According to DFT-r2SCAN, CuIn$_3$P$_2$S$_2$ (P$\bar{4}$m2) has an ε$_{misfit}$ on InP(001) (best match with symmetry retained) of 2.4 %, an ε$_{misfit}$ for the best simple lattice match to InP(001) without symmetry breaking of 2.4 % and an epitaxial strain on InP(001) (best simple match) of 2.4 %. According to DFT-r2SCAN, cubic VFeSb has an ε$_{misfit}$ on InP(001) (best match with symmetry retained) of 0.9 %, a minimum matching area on InP(001) within 2% lattice mismatch of 17 Å², an ε$_{misfit}$ for the best simple lattice match to InP(001) without symmetry breaking of 0.86 % and an epitaxial strain on InP(001) (best simple match) of 0.9 %.